BiCu<sub>3</sub>S<sub>4</sub> (Pmn2<sub>1</sub>) / DFT-r2SCAN / calculated fundamental gap including spin–orbit effects: 0.00 eV